DFT results

LaIr3B2 (space group P6/mmm) by PBEsol with spin–orbit coupling → superconducting gap 0.43 meV, gap spread 85 %, London penetration depth 65 nm, coherence length 140 nm, Sommerfeld coefficient with phonon enhancement 8.8 mJ/(K² mol of formula units), states of both spins at Fermi level 0.37 per eV per atom